DFT results

* Ga<sub>2</sub>InN<sub>6</sub>Sc<sub>3</sub> [Pmmm, orthorhombic]: HSE06 computed smallest direct gap 1.659 eV